{"formula": "ordered NaTa0.5Nb0.5O3", "sg": "R3, No. 146", "case": "biaxial ε∥ = +2%, (0001) plane", "xc": "GLLB-SC", "calculated VBM–CBM gap [eV]": 6.73}
{"formula": "Al5P4As", "sg": "Imm2", "xc": "PBEsol", "calculated VBM–CBM gap [eV]": 1.29}
{"formula": "Fe2OTe", "case": "two-dimensional crystal", "xc": "PBEsol", "calculated VBM–CBM gap [eV]": 0.00}
{"formula": "YSc2InN4", "sg": "I-4m2, No. 119", "case": "+2% biaxial strain in (001), no Poisson relaxation", "xc": "PBE", "average electron effective mass [m_e]": 0.33}
{"formula": "VWC", "sg": "Pmn2_1, No. 31", "case": "uniaxial strain ∥ [100]: +1.6%, transverse dimensions constant", "xc": "MACE-MPA-0 (machine-learned potential)", "E(ε) − E(0) [meV/atom]": 4.151, "longitudinal stress in uniaxial tension (+) or compression (−) [GPa]": 7.002}
{"formula": "wurtzite AlSb", "sg": "P6_3mc, No. 186", "case": "under +1.5% shear between [11-20] and [0001]", "experiment": "unstrained AlSb (F-43m): band gap = 1.58 eV (indirect)", "xc": "HSE06@PBE", "calculated VBM–CBM gap [eV]": 1.58}
{"formula": "GePbCSn", "sg": "P3m1, No. 156", "xc": "PBEsol", "average volume per atom [Å³ per atom]": 23.0}
{"formula": "PbCl2", "sg": "Fm-3m, No. 225", "case": "uniaxial strain ε = -1.5% along [110]", "xc": "r2SCAN", "E(ε) − E(0) [meV/atom]": 0.589, "longitudinal stress in uniaxial tension (+) or compression (−) [GPa]": -0.405}
{"formula": "Mg2CoVO6", "sg": "P21/m", "xc": "PBE+U", "maximum local spin moment [μB]": 0.000}
{"formula": "TiNb7N8", "sg": "Cmmm, No. 65", "xc": "PET-OMAD-S (machine-learned potential)", "lowest zone-centre optic mode frequency (negative when imaginary) [cm-1]": -172.3}
{"formula": "2H-CuInO2", "xc": "HSE06", "calculated VBM–CBM gap [eV]": 1.50}
{"formula": "TiMoN", "sg": "I4_1md, No. 109", "case": "biaxial ε∥ = +0.8%, (001) plane", "xc": "SevenNet-l3i5 (machine-learned potential)", "average volume per atom [Å³ per atom]": 12.3}